According to r2SCAN + Landauer transport, N at the Σ5 (310)[001] symmetric tilt grain boundary in bcc Mo (interstitial, 1.27 solute atoms per nm²) (remark: this method missed its lab check on pure metals' clean boundaries; may not be converged) has an increase in resistance-area product over the clean boundary of 0.137 fΩ m², a specific resistance of 0.803 fΩ m², a R̄ of 49.6 % and an areal Landauer conductance of 0.6181 ×10¹⁵ S/m².
According to r2SCAN + Landauer transport, the O atom occupying a grain-boundary interstice in hcp Ru, asymmetric 70° boundary, (10 -6 -4 1)/(8 -6 -2 -9) (ML-potential energy ranking 3 of 137 (1 = lowest energy), solute loading 0.99 atoms per nm²) (remark: this method missed its lab check on pure metals' clean boundaries) has an increase in resistance-area product over the clean boundary of 0.010 fΩ m², a specific resistance of 0.770 fΩ m², a mean electron reflection probability for incidence from the (10 -6 -4 1) grain of 51.9 %, a mean electron reflection probability for incidence from the (8 -6 -2 -9) grain of 57.7 % and an areal Landauer conductance of 0.7126 ×10¹⁵ S/m².
According to LAK + Landauer transport, P at the Σ3 (111)[1-10] symmetric tilt grain boundary (coherent twin) in fcc Cu (substituting for Cu, 3.01 solute atoms per nm²) (remark: the same calculation in r2SCAN missed its lab check on pure metals' clean boundaries; the solute hardly binds there; the solute's site lies off the boundary plane; may not be converged) has an increase in resistance-area product over the clean boundary of 0.23 fΩ m², a specific resistance of 0.255 fΩ m², a R̄ of 22.2 % and an areal Landauer conductance of 0.8677 ×10¹⁵ S/m².
According to PBEsol + Landauer transport, interstitial H at the Σ5 (310)[001] symmetric tilt grain boundary in CsCl-type RuAl (3.55 solute atoms per nm²) (remark: the same calculation in r2SCAN missed its lab check on pure metals' clean boundaries) has an increase in resistance-area product over the clean boundary of -0.28 fΩ m², a specific resistance of 1.95 fΩ m², a R̄ of 71.8 % and an areal Landauer conductance of 0.3692 ×10¹⁵ S/m².
According to r2SCAN + Landauer transport, Al at the Σ9 (221)[1-10] symmetric tilt grain boundary in fcc Rh (sitting substitutionally on Rh positions, solute excess counted as 1.15 solute atoms per nm²) (remark: this method missed its lab check on pure metals' clean boundaries; may not be converged) has an increase in resistance-area product over the clean boundary of 0.059 fΩ m², a specific resistance of 0.463 fΩ m², a R̄ of 51.1 % and an areal Landauer conductance of 1.103 ×10¹⁵ S/m².